## tetragonal Ca₄In₃Ga (P4/mmm)
r²SCAN results
ρ × λ (worst axis): 15.2 ×10⁻¹⁶ Ω m²

## Zr6AuZn5 (Immm)
r²SCAN results
B0: 118 GPa

## hexagonal Sc₄PbC₂S (P6̄m2)
r²SCAN results
R(450 nm): 40 %
R(550 nm): 45 %
R(633 nm): 47 %
R(650 nm): 47 %

## orthorhombic Ni₄PtGa₃ (Pmma)
r²SCAN results
V/N: 12.3 Å3/atom

## tetragonal LaRhAsF (P4/nmm)
r²SCAN results
mean interband ε″ (800–2500 nm): 14

## juangodoyite Na2Cu(CO3)2 (P21/c)
r2SCAN+U results
formation energy: -1.67 eV/atom

## orthorhombic Sc₃Cu₆Ga₅ (Immm)
r²SCAN results
average QTAIM charge of Sc: 1.57 e
average QTAIM charge of Cu: -0.48 e
average QTAIM charge of Ga: -0.37 e

## orthorhombic Sc₃Zr₅ (Pmm2)
r²SCAN results
scandium 3d occupation number per atom: 1.8
centre of gravity of the occupied Sc 3d states with respect to the Fermi energy: -0.95 eV
zirconium 4d occupation number per atom: 3.1
centre of gravity of the occupied Zr 4d states with respect to the Fermi energy: -1.34 eV

## FrPaB2O6 (Pmn21)
r²SCAN results
V/N: 17.5 Å3/atom

## trigonal Hf₃TiC₂Se₂ (P3m1)
r²SCAN results
B0: 167 GPa

## Ba2AcRhO6 (C2/m)
r²SCAN results
Rh magnetic moment: 0.97 μ_B

## tetragonal CrFeIr₆ (P4/mmm)
r²SCAN results
d ln M/d ln V: 1.73
bulk modulus: 305 GPa